First-principles data

Compound	Symmetry	System	Method	Result
rhombohedral Co$_3$Se$_8$	R$\bar{3}$	-	DFT (r2SCAN)	average volume per atom 18.1 A^3/atom
orthorhombic IrScAs	Pnma	-	DFT (PBE)	net spin moment 0.00 μ_B/atom
Cu overlayer formed on Pd(100) at T = 310 K and F = 0.05 ML s⁻¹	-	-	PBE barriers and bonds in kinetic Monte Carlo	log10 of the number of islands per cm² 13.29; share of the seed surface remaining bare after 1 ML of growth 0.507 %
tetragonal AlTlO$_2$	I$\bar{4}$2d	-	hybrid DFT (HSE06)	calculated smallest direct gap 3.71 eV; crystallographic density D$_x$ 7.15 g/cm^3; ΔE vs. competing phases 15 meV per atom
orthorhombic Ba$_2$ScO$_5$B	Ima2	-	DFT (r2SCAN)	net spin moment 0.00 μ_B/atom
tetragonal IrThP	I4$_1$md	-	DFT (r2SCAN)	average volume per atom 20.1 A^3/atom
tetragonal ScOBr	P4/nmm	-	HSE06+D3	ΔE$_f$ -2.80 eV atom⁻¹
orthorhombic GaIrMg	Pnma	-	DFT (r2SCAN)	average volume per atom 16.4 A^3/atom
HfPd	Cmcm	(001) surface	DFT (r2SCAN)	workfunction 4.11 eV
(Ca, P) defect pair in the Ga$_{18}$In$_{18}$N$_{36}$ layer (d = 30 nm)	-	-	VASP (HSE06 on PBE+U geometries)	transition level referenced to the VBM 0.8171 eV; nonradiative electron capture barrier 0.0899 eV; log10 of the Shockley–Read–Hall lifetime -8.91 s; IQE (1000 A/cm²) 2.65 %
tetragonal Sr$_2$Sb	I4/mmm	-	DFT (r2SCAN)	ΔE$_f$ -1.05 eV atom⁻¹
alpha-MgCl2	R-3m	-	a fit to the RPA's screening (on r2SCAN's bands)	range-separation parameter μ 1.28 Å⁻¹
orthorhombic Th$_2$MnN$_3$	Immm	-	DFT (r2SCAN)	average volume per atom 14.4 A^3/atom
cubic Pt$_2$YLu	Fm$\bar{3}$m	NSP calculation	DFT (r2SCAN)	crystallographic density D$_x$ 13.30 g/cm^3; E$_{coh}$ 6.25 eV atom⁻¹; N(E$_F$) 0.493 per eV per atom
orthorhombic VZnCsO$_4$	Pna2$_1$	-	r2SCAN+U, scaled to measurement	r²SCAN+U emission energy E$_{em}$ of Mn²⁺ 1.88 eV
orthorhombic GdOBr	Pmmn	-	r2SCAN+rVV10	highest magnetic moment on any atom 6.85 Bohr magnetons; J$_s$ 0.00 T; E(lowest non-FM order) − E(FM) -5 meV per magnetic atom